Computed values

Crystal  System  Method  Remark  Result
amorphous Hf2Si2O5N2  reaction Si-O + HBr → Si-Br + H-O of one molecule with one Si-O bond, at one 1.61 Å bond picked for a low transition state, with the attacked Si bonded to 3 O and 1 N, and the leaving O to 2 Si at an angle of 176° to the bond  transition-state theory on r²SCAN+rVV10  not checked against measurements; a learned potential made the glass; other bonds change too; may be several orders of magnitude too high; the search is unsure in glasses with a metal; the attacked bond doesn't fully break; no tunnelling or back reaction  log₁₀ k_eff (effective rate per bond in s⁻¹, equilibrium with 1 bar gas, 25 °C) -14.4
amorphous GeSe2  reaction Se-Se + HBr → Se-Br + H-Se of one molecule with one Se-Se bond, at one 2.34 Å bond picked for a low transition state and for a low product, with the attacked Se bonded to 1 Se and 1 Ge, and the leaving Se to 1 Se and 1 Ge at an angle of 101° to the bond  transition-state theory on r²SCAN+rVV10  not checked against measurements; a learned potential made the glass; other bonds change too; may be several orders of magnitude too high; the highest of 2 saddles; counted from a lower form of the glass; no tunnelling or back reaction  log₁₀ k_eff (effective rate per bond in s⁻¹, equilibrium with 1 bar gas, 25 °C) -6.0
a-SiC:H (42 at.% H, Si40C44H60)  reaction Si-C + HBr → Si-Br + H-C of one molecule with one Si-C bond, site: one bond selected for low TS energy, length: 1.9 Å, attacked Si neighbours: 4 C, leaving C neighbours: 4 Si, angles to the bond at C: 84°, 104°, 136°  transition-state theory on r²SCAN+rVV10  not checked against measurements; the glass is a bond-switching model; the highest of 2 saddles; rough, as the saddle's unstable mode wasn't resolved; no tunnelling or back reaction  log₁₀ k_eff (effective rate per bond in s⁻¹, equilibrium with 1 bar gas, 400 °C) 0.2; log₁₀ k_eff (effective rate per bond in s⁻¹, equilibrium with 1 bar gas, 900 °C) 2.1